Simulation summary

Mo6Al7 (No. 166), ε_[11-20] = +1.6%, uniaxial by SevenNet-0 (machine-learned potential) → E_strain -0.448 meV atom⁻¹, tension-positive uniaxial stress 1.338 GPa